First-principles data

We ran r²SCAN on cubic Hf3N6W [Ia-3, #206] and found that its density is 10.94 g/cm^3, its decomposition energy ΔE_d (compound minus competing phases) is 36 meV per atom and its cohesive energy per atom is 7.02 eV atom⁻¹.
When orthorhombic BiGeS4 [P2_12_12, #18] is calculated with r²SCAN+rVV10, the density is 4.45 g/cm^3, the decomposition energy ΔE_d (compound minus competing phases) is 33 meV per atom and the cohesive energy per atom is 3.51 eV atom⁻¹.
We ran r²SCAN+rVV10 on triclinic AgCuF6S [P1, #1] and found that its density is 4.31 g/cm^3, its decomposition energy ΔE_d (compound minus competing phases) is 36 meV per atom, its cohesive energy per atom is 3.36 eV atom⁻¹ and its DOS at the Fermi level is 0.08 per eV per atom.
We ran r²SCAN on cubic FeSc [Fd-3m, #227] and found that its density is 4.80 g/cm^3, its decomposition energy ΔE_d (compound minus competing phases) is 48 meV per atom, its cohesive energy per atom is 4.42 eV atom⁻¹ and its DOS at the Fermi level is 0.77 per eV per atom.
We ran LAK on orthorhombic C2Na2 [Immm, #71] and found that its density is 1.68 g/cm^3. In experiments on C2Na2 (tetragonal, I41/acd), the density is 1.575 g/cm³.
We ran r²SCAN on monoclinic Ba2NiRuTe6 [P2, #3] and found that its density is 6.29 g/cm^3, its decomposition energy ΔE_d (compound minus competing phases) is 65 meV per atom, its cohesive energy per atom is 3.83 eV atom⁻¹ and its DOS at the Fermi level is 0.20 per eV per atom.
We ran r²SCAN on monoclinic CuLa3O5 [C2/m, #12] and found that its density is 6.13 g/cm^3, its decomposition energy ΔE_d (compound minus competing phases) is 35 meV per atom and its cohesive energy per atom is 6.45 eV atom⁻¹.
When rhombohedral B2BaO6Zr [R-3c, #167] is calculated with r²SCAN, the density is 4.37 g/cm^3, the decomposition energy ΔE_d (compound minus competing phases) is -24 meV per atom and the cohesive energy per atom is 6.89 eV atom⁻¹.
When Ca6Nb5S16 [Cm] (no spin) is calculated with r²SCAN, the density is 3.44 g/cm^3, the cohesive energy per atom is 5.08 eV atom⁻¹ and the DOS at the Fermi level is 0.616 per eV per atom.
We ran r²SCAN on cubic CInMn3 [Pm-3m, #221] and found that its density is 7.10 g/cm^3, its decomposition energy ΔE_d (compound minus competing phases) is -43 meV per atom, its cohesive energy per atom is 4.05 eV atom⁻¹ and its DOS at the Fermi level is 0.47 per eV per atom.
When RbSmGaH7 [P-1] is calculated with r²SCAN, the density is 3.50 g/cm^3 and the decomposition energy ΔE_d (compound minus competing phases) is 44 meV per atom.
When Sr3Mo2Al3 [Cmcm] is calculated with r²SCAN, the density is 4.12 g/cm^3, the decomposition energy ΔE_d (compound minus competing phases) is 460 meV per atom, the cohesive energy per atom is 3.21 eV atom⁻¹ and the DOS at the Fermi level is 0.46 per eV per atom.
We ran r²SCAN+rVV10 on AlCrGeSe5 [P-1] and found that its density is 4.81 g/cm^3, its decomposition energy ΔE_d (compound minus competing phases) is 147 meV per atom and its cohesive energy per atom is 3.68 eV atom⁻¹.
We ran r²SCAN on tetragonal Ta3Te [P4/nmm, #129] and found that its density is 13.14 g/cm^3, its decomposition energy ΔE_d (compound minus competing phases) is 17 meV per atom, its cohesive energy per atom is 6.73 eV atom⁻¹ and its DOS at the Fermi level is 0.64 per eV per atom.
We ran r²SCAN on monoclinic K5N3Si [P2_1/m, #11] and found that its density is 1.46 g/cm^3, its decomposition energy ΔE_d (compound minus competing phases) is 25 meV per atom, its cohesive energy per atom is 2.99 eV atom⁻¹ and its DOS at the Fermi level is 0.20 per eV per atom.
We ran r²SCAN on Ta2WMn5Al [Imma] and found that its density is 11.26 g/cm^3, its decomposition energy ΔE_d (compound minus competing phases) is 43 meV per atom, its cohesive energy per atom is 4.95 eV atom⁻¹ and its DOS at the Fermi level is 0.79 per eV per atom.
When tetragonal Ge2La2Pt [P4_2mc, #105] is calculated with GGA-PBEsol, the density is 8.59 g/cm^3 and the DOS at the Fermi level is 0.76 per eV per atom.
When K2FeCrV2O9 [P21/m] is calculated with r²SCAN, the density is 2.70 g/cm^3 and the cohesive energy per atom is 5.31 eV atom⁻¹.
We ran r²SCAN+rVV10 on tetragonal FO4PSn2 [P-42_1m, #113] and found that its density is 4.40 g/cm^3, its decomposition energy ΔE_d (compound minus competing phases) is 86 meV per atom and its cohesive energy per atom is 4.87 eV atom⁻¹.
When Cu2Zn2MnSnO6 [Pm] is calculated with r²SCAN+U, the density is 5.81 g/cm^3 and the decomposition energy ΔE_d (compound minus competing phases) is 58 meV per atom.
We ran r²SCAN+U on triclinic MgO6PdV2 [P-1, #2] and found that its density is 4.52 g/cm^3 and its decomposition energy ΔE_d (compound minus competing phases) is 172 meV per atom.
We ran r²SCAN+U on orthorhombic InO3V [Pnma, #62] and found that its density is 6.54 g/cm^3 and its decomposition energy ΔE_d (compound minus competing phases) is 56 meV per atom.
When monoclinic Cl6ISb [C2/m, #12] is calculated with optB86b-vdW, the density is 3.06 g/cm^3 and the decomposition energy ΔE_d (compound minus competing phases) is 57 meV per atom.
We ran r²SCAN+rVV10 on monoclinic AuScTe3 [P2/m, #10] and found that its density is 7.06 g/cm^3, its decomposition energy ΔE_d (compound minus competing phases) is 142 meV per atom, its cohesive energy per atom is 3.72 eV atom⁻¹ and its DOS at the Fermi level is 0.23 per eV per atom.
We ran r²SCAN on orthorhombic As4O12Si [Cmmm, #65] and found that its density is 5.49 g/cm^3, its decomposition energy ΔE_d (compound minus competing phases) is 162 meV per atom and its cohesive energy per atom is 4.32 eV atom⁻¹.
When Nb3SbS6 [P-6m2] is calculated with r²SCAN+rVV10, the density is 4.74 g/cm^3, the decomposition energy ΔE_d (compound minus competing phases) is 4 meV per atom, the cohesive energy per atom is 5.28 eV atom⁻¹ and the DOS at the Fermi level is 0.32 per eV per atom.
When A-type O3Y2 [P-3m1, #164] is calculated with r²SCAN, the density is 5.54 g/cm^3, the decomposition energy ΔE_d (compound minus competing phases) is 55 meV per atom and the cohesive energy per atom is 7.17 eV atom⁻¹. In experiments on O3Y2 (cubic, Ia-3), the density is 5.03 g/cm³ (theoretical density) and the cohesive energy is 7.2726 eV per atom (0 K).
We ran r²SCAN on orthorhombic BaMnSbSe4 [Pccm, #49] and found that its density is 4.57 g/cm^3, its decomposition energy ΔE_d (compound minus competing phases) is 37 meV per atom and its cohesive energy per atom is 3.62 eV atom⁻¹.
We ran r²SCAN on rhombohedral Fe2Rh3Si [R-3m, #166] and found that its density is 9.28 g/cm^3, its decomposition energy ΔE_d (compound minus competing phases) is 40 meV per atom, its cohesive energy per atom is 5.50 eV atom⁻¹ and its DOS at the Fermi level is 0.54 per eV per atom.
When monoclinic GeIn2PdTe5 [P2_1, #4] is calculated with r²SCAN+rVV10, the density is 6.13 g/cm^3, the decomposition energy ΔE_d (compound minus competing phases) is 68 meV per atom, the cohesive energy per atom is 3.22 eV atom⁻¹ and the DOS at the Fermi level is 0.27 per eV per atom.
We ran r²SCAN on Mn2RhCu4 [Cmmm] and found that its density is 8.80 g/cm^3, its decomposition energy ΔE_d (compound minus competing phases) is 53 meV per atom, its cohesive energy per atom is 4.06 eV atom⁻¹ and its DOS at the Fermi level is 0.33 per eV per atom.
We ran r²SCAN on tetragonal ordered K0.5Na0.5MoO3 [P4/mmm, #123] and found that its density is 4.93 g/cm^3, its decomposition energy ΔE_d (compound minus competing phases) is 6 meV per atom, its cohesive energy per atom is 5.23 eV atom⁻¹ and its DOS at the Fermi level is 0.22 per eV per atom.